DFT results

Calculations on a C atom (bonded to 3 H and O) of intact adsorbed SiMe3(OMe) on clean Ru(0001) surface (coverage 0.99 per nm²) with r2SCAN ΔSCF on r2SCAN+rVV10 geometries (remark: its lab check passed, but had no case like this) yield a core-level C 1s binding energy (from the Fermi level, calibrated to one measured line) of 286.15 eV. Calculations on a C atom (in C2H5; bonded to 2 H and C, and to Si of the surface) of reacted GaEt3 (split into C4H10Ga (on Co and Si) and C2H5 (on Si)) on clean CoSi2(111) surface with Si–Co–Si trilayer termination (coverage 0.91 per nm²) with r2SCAN ΔSCF on r2SCAN+rVV10 geometries (remark: its lab check passed, but had no case like this; other products may be lower) yield a core-level C 1s binding energy (from the Fermi level, calibrated to one measured line) of 283.27 eV. With PBEsol ΔSCF on r2SCAN+rVV10 geometries, we obtain for a C atom (in C5H8O2; bonded to H and 2 C, and to C of the surface) of reacted acetylacetone (enol) (turned into C6H11O2 (with CH3 from the slab, on Si)) on amorphous SiO2 with 4.1 Si-CH3 per nm² (coverage 0.69 per nm²) (remark: its lab check passed, but had no case like this; one small patch, and a learned potential made the glass; other products may be lower) a core-level C 1s binding energy (from the vacuum level of the adsorbate-free surface, calibrated to one measured line) of 289.63 eV. With r2SCAN ΔSCF on r2SCAN+rVV10 geometries, we obtain for a C atom (in C6H18HfN3; bonded to 3 H and N; one of 6 alike) of the adsorbed product of the step Hf(NMe2)4 → Hf(NMe2)3* + NMe2* on clean GaAs(110) surface (coverage 0.74 per nm²) (remark: its lab check passed, but had no case like this; the product may have lower forms) a core-level C 1s binding energy (from the vacuum level of the adsorbate-free surface, calibrated to one measured line) of 290.65 eV. Calculations on a C atom (in C4H4; bonded to H and 2 C, and to 2 W of the surface) of reacted thiophene (split into C4H4 (on W) and S (on W)) on clean W(110) surface (coverage 0.88 per nm²) with RPBE ΔSCF on r2SCAN+rVV10 geometries (remark: its lab check passed, but had no case like this; other products may be lower) yield a core-level C 1s binding energy (from the Fermi level, calibrated to one measured line) of 284.35 eV. With PBEsol ΔSCF on r2SCAN+rVV10 geometries, we obtain for a C atom (in C6H18HfN3; bonded to 3 H and N; one of 6 alike) of the adsorbed product of the step Hf(NMe2)4 → Hf(NMe2)3* + NMe2* on clean Al(111) surface (coverage 0.91 per nm²) (remark: its lab check passed, but had no case like this; the product may have lower forms; the hole is probably overscreened in this small cell; a charge-transfer final state, so the main line may lie higher) a core-level C 1s binding energy (from the Fermi level, calibrated to one measured line) of 286.20 eV. Calculations on a C atom (bonded to 2 H, C and Al; one of 2 alike) of intact adsorbed AlEt3 on clean Cu(111) surface (coverage 1.14 per nm²) with PBEsol ΔSCF on r2SCAN+rVV10 geometries (remark: its lab check passed, but had no case like this) yield a core-level C 1s binding energy (from the Fermi level, calibrated to one measured line) of 283.12 eV. With r2SCAN ΔSCF on r2SCAN+rVV10 geometries, we obtain for a C atom (bonded to H and 2 C, and to Mo of the surface; C-C 1.43 to 1.45 Å, C-surface Mo 2.58 Å) of intact adsorbed aniline on clean Mo(110) surface (coverage 0.89 per nm²) (remark: its lab check passed, but had no case like this) a core-level C 1s binding energy (from the Fermi level, calibrated to one measured line) of 284.63 eV. With r2SCAN ΔSCF on r2SCAN+rVV10 geometries, we obtain for a C atom (in C4F5; bonded to 2 F and C; 1.9 Å above the adsorbate-free surface's top heavy atom) of reacted hexafluorobutadiene (split into C4F5 (on Si) and F (on Si)) on Si(100)-(2×1) with one OH and one H coadsorbed on each dimer in a non-alternating arrangement along the row (coverage 0.85 per nm²) (remark: its lab check passed, but had no case like this; other products may be lower; less sure, as electrons probably drifted into a level that the hole pulls down) a core-level C 1s binding energy (from the vacuum level of the adsorbate-free surface, calibrated to one measured line) of 293.82 eV. With PBEsol ΔSCF on r2SCAN+rVV10 geometries, we obtain for a C atom (in C6H16NSi; bonded to 3 H and C; one of 4 alike) of reacted SiH3(NiPr2) (split into C6H16NSi (on O) and H (on Hf)) on pristine monoclinic HfO2(-111) (coverage 0.76 per nm²) (remark: its lab check passed, but had no case like this; other products may be lower) a core-level C 1s binding energy (from the vacuum level of the adsorbate-free surface, calibrated to one measured line) of 290.02 eV. Calculations on a C atom (in C10H28N5Ta; bonded to N, and to 3 Ir of the surface) of reacted Ta(NMe2)5 (split into C10H28N5Ta (on Ir and O) and 2 × H (on Ir)) on Ir(111), with a quarter layer of O in fcc hollows (2×2) (coverage 0.98 per nm²) with r2SCAN ΔSCF on r2SCAN+rVV10 geometries (remark: its lab check passed, but had no case like this; other products may be lower) yield a core-level C 1s binding energy (from the Fermi level, calibrated to one measured line) of 284.70 eV. With r2SCAN ΔSCF on r2SCAN+rVV10 geometries, we obtain for a C atom (bonded to O, and to Ni of the surface) of intact adsorbed CO on pristine NiSi(010) in the Pnma setting with b as the smallest lattice parameter (coverage 0.89 per nm²) (remark: its lab check passed, but had no case like this; the thin slab distorts; the surface is metastable, as it has a lower form) a core-level C 1s binding energy (from the Fermi level, calibrated to one measured line) of 286.21 eV. With HSE06 ΔSCF on r2SCAN+rVV10 geometries, we obtain for a C atom (bonded to H, 2 C and Mg; one of 5 alike) of intact adsorbed MgCp2 on hydroxylated α-Al2O3(0001) termination with 15.3 μ-OH/nm² (coverage 0.73 per nm²) (remark: its lab check passed, but had no case like this; partly dissociated, with a bond stretched by over 18%) a core-level C 1s binding energy (from the vacuum level of the adsorbate-free surface, calibrated to one measured line) of 287.82 eV. Calculations on a C atom (bonded to 3 H and C) of intact adsorbed acetic acid on a-InGaZnO4 (6.9 OH/nm²) (coverage 0.86 per nm²) with r2SCAN ΔSCF on r2SCAN+rVV10 geometries (remark: its lab check passed, but had no case like this; one small patch, and a learned potential made the glass; the surface is metastable, as it has a lower form) yield a core-level C 1s binding energy (from the vacuum level of the adsorbate-free surface, calibrated to one measured line) of 290.56 eV. Calculations on a C atom (bonded to 3 H and Al; one of 2 alike) of intact adsorbed AlHMe2 on β-Si3N4(0001) with 6.0 NH2 and 6.0 NH per nm² (coverage 0.67 per nm²) with r2SCAN ΔSCF on r2SCAN+rVV10 geometries (remark: its lab check passed, but had no case like this) yield a core-level C 1s binding energy (from the vacuum level of the adsorbate-free surface, calibrated to one measured line) of 287.14 eV. With PBEsol ΔSCF on r2SCAN+rVV10 geometries, we obtain for a C atom (in C5MoO5; bonded to O and Mo; one of 2 alike) of reacted Mo(CO)6 (split into C5MoO5 (on Al and Ru) and CO (on Al and Ru)) on clean RuAl(110) surface (coverage 1.00 per nm²) (remark: its lab check passed, but had no case like this; other products may be lower) a core-level C 1s binding energy (from the Fermi level, calibrated to one measured line) of 285.78 eV. With PBEsol ΔSCF on r2SCAN+rVV10 geometries, we obtain for a C atom (bonded to 3 H and C; C-C 1.54 Å; the lower in binding energy of 2 such; one of 3 alike) of gaseous 2,2,6,6-tetramethyl-3,5-heptanedione (enol) (Hthd) (isolated molecule) a core-level C 1s binding energy (from the vacuum level, calibrated to one measured line) of 290.39 eV and a core-level C 1s binding-energy shift (relative to C bonded to 4 H in gaseous CH4) of -0.45 eV. With r2SCAN ΔSCF on r2SCAN+rVV10 geometries, we obtain for a C atom (bonded to 2 H, C and As; one of 3 alike) of gaseous triethylarsine (AsEt3) (isolated molecule) (remark: its lab check passed, but lacked some of these elements) a core-level C 1s binding energy (from the vacuum level, calibrated to one measured line) of 289.95 eV, a core-level C 1s binding-energy shift (relative to C bonded to 4 H in gaseous CH4) of -0.89 eV, an initial-state part of the C 1s shift (relative to C bonded to 4 H in gaseous CH4) of 0.56 eV and a final-state (screening) part of the C 1s shift (relative to C bonded to 4 H in gaseous CH4) of -1.45 eV. Calculations on a C atom (in C2H6Al; bonded to 3 H and Al) of reacted AlMe2Cl (split into C2H6Al (on Al and F) and Cl (on Al)) on AlN(0001), with three F for every four top Al atoms (coverage 1.00 per nm²) with PBEsol ΔSCF on r2SCAN+rVV10 geometries (remark: its lab check passed, but had no case like this; the slab has an unscreened polarization field; the slab's own field lowers the top's lines by roughly 0.55 eV against the substrate's; other products may be lower) yield a core-level C 1s binding energy (from the vacuum level of the adsorbate-free surface, calibrated to one measured line) of 289.80 eV.